DFT results

Within transition-state theory on r2SCAN+rVV10, the reaction [CH3O3S]* + HfCp(NMe2)3 → NMe2* + [CH3O3S]Hf(C5H5)(NMe2)2* (HfCp(NMe2)3 = (cyclopentadienyl)tris(dimethylamido)hafnium) at a full inhibitor layer of methanesulfonic acid (bound by MeSO3H → CH3SO3* + ½ H2; 5.7 per nm²) on clean Ru(0001) (in-plane cell area 1.57 nm², pressure of the gas 10 Pa) (remark: not checked against measurements; from a constrained structure, not a true saddle; with estimated vibrations) is found to have a log10 of the prefactor of the reaction from the adsorbed state in s⁻¹ at 250 °C of 8.4 and a log10 of the rate constant from the adsorbed state in s⁻¹ at 250 °C of -54.2.
The reaction N-H* + Ru(tmm)(CO)3 → N-Ru(CO)3(tmm·H)* (Ru(tmm)(CO)3 = tricarbonyl(trimethylenemethane)ruthenium) at a full inhibitor layer of trichloro(propyl)silane (bound by Si(nPr)Cl3 + H* → SiC3H7Cl2* + HCl; 2.6 per nm²), less one molecule per cell, on a-Si₃N₄ with 4.3 NH₂/nm² and 4.3 NH/nm² (in-plane cell area 1.16 nm², pressure of the gas 10 Pa) was studied in transition-state theory on r2SCAN+rVV10 (remark: not checked against measurements; from a constrained structure, not a true saddle; its edge-sharing tetrahedra may be unusually reactive; one patch of a glass that a learned potential made; the slab has a lower form; the true top may be higher; with estimated vibrations), where its log10 of the prefactor of the reaction from the adsorbed state in s⁻¹ at 250 °C equals 13.2 and its log10 of the rate constant from the adsorbed state in s⁻¹ at 250 °C equals -1.7.
Within transition-state theory on r2SCAN+rVV10, the reaction Ru(acac)2(CO)2 → Ru(acac)2(CO)* + CO (Ru(acac)2(CO)2 = bis(acetylacetonato)dicarbonylruthenium) on methyl-terminated amorphous SiO₂ with residual OH (2.8 Si-CH₃ and 1.4 OH per nm²), a model of SiOCH (in-plane cell area 1.45 nm², pressure of the gas 10 Pa) (remark: this method missed its lab check on sticking probabilities; one patch of a glass that a learned potential made; the slab may have a lower form; with estimated vibrations) is found to have a log10 of the prefactor of the reaction from the adsorbed state in s⁻¹ at 250 °C of 12.7 and a log10 of the rate constant from the adsorbed state in s⁻¹ at 250 °C of -5.1.
The reaction HfCp(NMe2)3 → Hf(C5H5)(NMe2)2* + NMe2* (HfCp(NMe2)3 = (cyclopentadienyl)tris(dimethylamido)hafnium) at a full inhibitor layer of 2,2,6,6-tetramethyl-3,5-heptanedione (enol) (bound by Hthd → C11H19O2* + ½ H2; 1.3 per nm²) on clean W(110) (in-plane cell area 1.48 nm², pressure of the gas 10 Pa) was studied in transition-state theory on r2SCAN+rVV10 (remark: not checked against measurements; from a constrained structure, not a true saddle; the inhibitors move aside, over an unknown barrier; with estimated vibrations), where its log10 of the prefactor of the reaction from the adsorbed state in s⁻¹ at 250 °C equals 8.2 and its log10 of the rate constant from the adsorbed state in s⁻¹ at 250 °C equals -23.0.
The reaction O-H* + Ru(tmm)(CO)3 → O-Ru(CO)3(tmm·H)* (Ru(tmm)(CO)3 = tricarbonyl(trimethylenemethane)ruthenium) at a full inhibitor layer of acetic acid (bound by AcOH + OH* → C2H3O2* + H2O; 5.4 per nm²) on amorphous Al₂O₃ with 7.2×10¹⁴ OH/cm² (in-plane cell area 1.11 nm², pressure of the gas 10 Pa) was studied in transition-state theory on r2SCAN+rVV10 (remark: not checked against measurements; a surface atom is drawn up, over an unknown barrier; from a constrained structure, not a true saddle; one patch of a glass that a learned potential made; the reference layer relaxed to a lower form; the slab has a lower form; with estimated vibrations), where its log10 of the prefactor of the reaction from the adsorbed state in s⁻¹ at 250 °C equals 12.0 and its log10 of the rate constant from the adsorbed state in s⁻¹ at 250 °C equals -25.1.
Within transition-state theory on r2SCAN+rVV10, the reaction Ru(dmbd)(CO)3 → Ru(dmbd)(CO)2* + CO* (Ru(dmbd)(CO)3 = tricarbonyl(2,3-dimethylbutadiene)ruthenium) on pristine TiN(100) (in-plane cell area 1.16 nm², pressure of the gas 10 Pa) (remark: this method missed its lab check on sticking probabilities; with estimated vibrations) is found to have a log10 of the prefactor of the reaction from the adsorbed state in s⁻¹ at 250 °C of 13.8 and a log10 of the rate constant from the adsorbed state in s⁻¹ at 250 °C of 6.1.
Within transition-state theory on r2SCAN+rVV10, the reaction EtI → C2H4I* + H* (by C-H scission; EtI = iodoethane) on clean Cu(111) (in-plane cell area 0.88 nm², pressure of the gas 10 Pa) (remark: this method missed its lab check on sticking probabilities; a lower path may exist; with estimated vibrations) is found to have a log10 of the prefactor of the reaction from the adsorbed state in s⁻¹ at 250 °C of 13.7 and a log10 of the rate constant from the adsorbed state in s⁻¹ at 250 °C of 0.1.
The reaction HfCpCl3 → Hf(C5H5)Cl2* + Cl* (HfCpCl3 = trichloro(cyclopentadienyl)hafnium) on amorphous HfO₂ with 6.7×10¹⁴ OH/cm² (in-plane cell area 1.19 nm², pressure of the gas 10 Pa) was studied in transition-state theory on r2SCAN+rVV10 (remark: this method missed its lab check on sticking probabilities; one patch of a glass that a learned potential made), where its log10 of the prefactor of the reaction from the adsorbed state in s⁻¹ at 250 °C equals 12.5 and its log10 of the rate constant from the adsorbed state in s⁻¹ at 250 °C equals 6.1.
The reaction MoO2Cl2 → MoO2Cl* + Cl* at a full inhibitor layer of butanoic acid (bound by nPrCOOH → C4H7O* + O* + ½ H2; 3.9 per nm²) on clean Mo(110) (in-plane cell area 1.54 nm², pressure of the gas 10 Pa) was studied in transition-state theory on r2SCAN+rVV10 (remark: not checked against measurements; a lower path may exist; from a constrained structure, not a true saddle; the inhibitors move aside, over an unknown barrier; the top may be a constrained point on the way into the layer; with estimated vibrations), where its log10 of the prefactor of the reaction from the adsorbed state in s⁻¹ at 400 °C equals 13.9 and its log10 of the rate constant from the adsorbed state in s⁻¹ at 400 °C equals 5.6.